At the r2SCAN meta-GGA level, a Sb atom occupying a Zn lattice site (SbZn) in ordered Cd$_{0.5}$Zn$_{0.5}$Se$_{0.5}$Te$_{0.5}$ (space group R3m) (site fraction 1/7) shows a cell parameter a of 4.364 Å, a lattice constant c of 21.58 Å, a mean distance between the dopant and its 4 nearest neighbours of 2.983 Å and a per-atom volume change ΔV/V$_{0}$ of 3.344 %.

At the revPBE level, AsGa$_{4}$N$_{3}$ (space group P-43m) (remark: doubtful: it includes the strain energy of another functional's geometry) shows an energy of mixing ΔE$_{mix}$ (reference states: GaAs and GaN, both in space group F-43m) of 285.7 meV/atom.

According to GGA-PBEsol, a neutral Al vacancy in a sheet of AlN (32-atom cell, N-rich) has a formation energy of 8.46 eV.

At the PBE+D3(BJ) level, SSeSn (space group P2$_{1}$/m) shows an atomic volume of 24.0 Å³ per atom.